Task: estimate the r²SCAN result for Fe3B2 [P4/mbm] (at 1.5 GPa).
Answer: magnetization M 1.36 μB per atom